Simulation summary

Within DFT (r2SCAN), Ca$_{4}$SiN$_{4}$ [P2$_{1}$/c] is found to have an electron density of states mass of 0.55 m_e, an effective density of conduction states at 300 K of 1e+19 per cm³, a distance to the next conduction band of 0.76 eV, a hole mass of 5.5 m_e, a hole density of states mass of 4.9 m_e and an effective density of valence states at 300 K of 2.8e+20 per cm³. Rb(H2SeO3)(HSeO3) [P212121] was studied in DFT (r2SCAN), where its electron density of states mass equals 9.0 m_e, its effective density of conduction states at 300 K equals 6.8e+20 per cm³, its distance to the next conduction band equals 0.00 eV, its hole mass equals 6.8 m_e, its hole density of states mass equals 7.8 m_e and its effective density of valence states at 300 K equals 5.4e+20 per cm³. Within DFT (r2SCAN), Li3Ca2PaS6 [C2/m] is found to have an electron density of states mass of 16 m_e, an effective density of conduction states at 300 K of 1.7e+21 per cm³, a distance to the next conduction band of 0.12 eV, a hole mass of 1.9 m_e, a hole density of states mass of 6.6 m_e and an effective density of valence states at 300 K of 4.3e+20 per cm³. Within r²SCAN+U, AlNbVO$_{6}$ [P4$_{2}$nm] is found to have an electron density of states mass of 15 m_e, an effective density of conduction states at 300 K of 1.5e+21 per cm³, a distance to the next conduction band of its spin of 0.06 eV, a hole mass of 6.3 m_e, a hole density of states mass of 11 m_e and an effective density of valence states at 300 K of 9.2e+20 per cm³. Within r²SCAN+rVV10, C$_{8}$H$_{4}$FN$_{3}$O$_{3}$ [P-1] is found to have an electron density of states mass of 9.4 m_e, an effective density of conduction states at 300 K of 7.3e+20 per cm³, a distance to the next conduction band of 0.00 eV, a hole mass of 2.4 m_e, a hole density of states mass of 2.6 m_e and an effective density of valence states at 300 K of 1e+20 per cm³. BaBi2Mo4O16 [C2/c] was studied in DFT (r2SCAN), where its electron density of states mass equals 6.8 m_e, its effective density of conduction states at 300 K equals 4.5e+20 per cm³, its distance to the next conduction band equals 0.00 eV, its hole mass equals 2.4 m_e, its hole density of states mass equals 4.8 m_e and its effective density of valence states at 300 K equals 2.7e+20 per cm³. Within DFT (r2SCAN), NdTm$_{3}$S$_{6}$ [P2$_{1}$/m] is found to have an electron density of states mass of 0.78 m_e, an effective density of conduction states at 300 K of 1.7e+19 per cm³, a distance to the next conduction band of 0.63 eV, a hole mass of 0.73 m_e, a hole density of states mass of 0.98 m_e and an effective density of valence states at 300 K of 2.4e+19 per cm³. Within DFT (r2SCAN), SrTcO$_{3}$ [Pnma] is found to have an electron density of states mass of 2.3 m_e, an effective density of conduction states at 300 K of 9e+19 per cm³, a distance to the next conduction band of its spin of 0.00 eV, a hole mass of 2.8 m_e, a hole density of states mass of 11 m_e and an effective density of valence states at 300 K of 8.5e+20 per cm³.